DFT (LDA) run on MgCoGa2 [P21/c], (010) surface, 10.7 Å film finished: density of states within about 0.2 eV of the Fermi level = 0.520 states/eV per atom
DFT (r2SCAN) run on (11-20)-oriented BiRu2O6 surface [P-31m, no. 162], film thickness 5.2 Å finished: density of states within about 0.2 eV of the Fermi level = 0.574 states/eV per atom
MGGAC run on (111)-oriented RhCa8 surface [Fm-3m, no. 225], film thickness 19.1 Å (remark: doubtful) finished: density of states within about 0.2 eV of the Fermi level = 0.769 states/eV per atom
DFT (r2SCAN) run on (100)-oriented ZnAgSrSi2 surface [I-4m2, no. 119], film thickness 4.3 Å (remark: doubtful) finished: density of states within about 0.2 eV of the Fermi level = 0.321 states/eV per atom
r²SCAN+rVV10 run on iron disilicide (FeSi2) [P4/mmm, no. 123], (001) face, film thickness 15.3 Å finished: density of states within about 0.2 eV of the Fermi level = 0.395 states/eV per atom
DFT-PBEsol run on (100)-oriented In8Sr surface [I4/mmm, no. 139], film thickness 19.6 Å (remark: doubtful: the cells may differ in a second way, such as a distortion that only some of them made, so their differences needn't come from the stated change) finished: density of states within about 0.2 eV of the Fermi level = 0.513 states/eV per atom
DFT-PBEsol run on PdSe2, (11-20) film, about 8 Å thick, with Sn for the outermost Pd finished: density of states within about 0.2 eV of the Fermi level = 0.209 states/eV per atom
hybrid DFT (HSE06) run on (10-10)-oriented Zn2Sr surface [P63/mmc, no. 194], film thickness 15.0 Å finished: density of states within about 0.2 eV of the Fermi level = 0.442 states/eV per atom
DFT-PBEsol run on (0001)-oriented AuPt2Sr4 surface [R-3m, no. 166], film thickness 8.5 Å finished: density of states within about 0.2 eV of the Fermi level = 0.468 states/eV per atom
r²SCAN+rVV10 run on Ru5ZrSc4 [P4/mmm, no. 123] finished: density of states within about 0.2 eV of the Fermi level = 0.662 states/eV per atom
DFT-PBEsol run on Ru2CuAl3 [Cmmm] finished: density of states within about 0.2 eV of the Fermi level = 0.317 states/eV per atom, shear modulus (Hill average) = 103.6 GPa, Young's modulus (Hill average) = 262.6 GPa, Poisson's ratio (Hill average) = 0.268, longitudinal speed of sound in a polycrystal = 6.662 km/s, transverse speed of sound in a polycrystal = 3.752 km/s
DFT (r2SCAN) run on Sc2Ge [P4/nmm], (001) surface, 22.3 Å film finished: density of states within about 0.2 eV of the Fermi level = 0.554 states/eV per atom
HSEsol run on ZnAg4 [C2/m, no. 12] finished: density of states within about 0.2 eV of the Fermi level = 0.237 states/eV per atom
TM run on Mg5In [Amm2], (100) surface, 9.7 Å film (remark: doubtful) finished: density of states within about 0.2 eV of the Fermi level = 0.442 states/eV per atom
HSE12s run on (100)-oriented Al2Nb3 surface [P4/mbm, no. 127], film thickness 17.4 Å finished: density of states within about 0.2 eV of the Fermi level = 0.478 states/eV per atom
HISS run on Ga4Ti2La, (100) surface slab, roughly 14 angstroms thick, using the ordered phase's crystallographic axes, outermost gallium atoms replaced by zinc finished: density of states within about 0.2 eV of the Fermi level = 0.777 states/eV per atom